DFT results

compound, symmetry, case, functional, ΔEf [eV]
AlBN2, P3m1, "neutral H interstitial, under -1% of biaxial strain in the (0001) plane, 36-atom cell, from the pure elements", MACE-MPA-0 (machine-learned potential), 0.64